At the r²SCAN ΔSCF on r²SCAN+rVV10 geometries level, a C atom (in C4H12NSi; bonded to 3 H and Si; one of 2 alike) of the adsorbed product of the step O-H* + SiMe2(NMe2)2 → O-SiMe2(NMe2)* + HNMe2 on a-SiO<sub>2</sub> (4.1 OH/nm²) (coverage 0.69 per nm²) (remark: not checked against measurements; one small patch, and a learned potential made the glass; the surface is metastable, as it has a lower form; the product may have lower forms) shows a change in C 1s binding energy from that of C bonded to one Si and 3 H in bis(dimethylamino)dimethylsilane vapour of 0.41 eV, a C 1s core-electron binding-energy shift excluding final-state effects, relative to C coordinated by 3 H and Si in gas-phase SiMe₂(NMe₂)₂ of 0.89 eV and a relaxation part of the C 1s BE shift with respect to C bonded to 3 H and one Si in gas-phase BDMADMS of -0.48 eV.